{"compound": "melt-quenched amorphous InGaZnO₄ (quench rate 270 K/ps)", "system": "O atom (bonded to 2 In and 1 Zn; to 2 In and 2 Zn without the defect; 2.93 Å from the defect) at an O vacancy holding one H (charge -1; as H on metal; the missing O was bonded to 2 In and 1 Zn; nearest metals In at 1.9 Å, In at 2.0 Å, In at 2.6 Å, Ga at 3.2 Å and Ga at 3.3 Å)", "method": "r²SCAN", "remark": "such values missed their lab check; a learned potential made the glass; metals trap two of the electrons, and in HSE06 such forms are almost never as stable as charge +1; includes a lasting rearrangement of the glass", "NQCC C_Q for ¹⁷O [MHz]": 4.58, "asymmetry parameter of the nuclear quadrupole interaction": 0.59}